Calculated properties

Calculations on ScZrRh6 (P4/mmm) with PBEsol yield a volume of 14.8 Å³ per atom.
Calculations on the (111) cubic Rb2PdF6 surface (Fm-3m) (14.8 Å thick layer) with PBEsol yield an ionization potential of 6.92 eV.
Calculations on neutral interstitial oxygen (O_i) in trigonal In6Ga2N5As3 (P3m1) (48-atom cell, μi = μi(pure element)) with r²SCAN (remark: doubtful: the cells may differ in a second way, such as a distortion that only some of them made, so their differences needn't come from the stated change) yield a defect formation energy of -2.30 eV.
Calculations on orthorhombic Y3Sc2InN6 (Pmm2) with PBEsol yield an energy of formation of -1.57 eV per atom.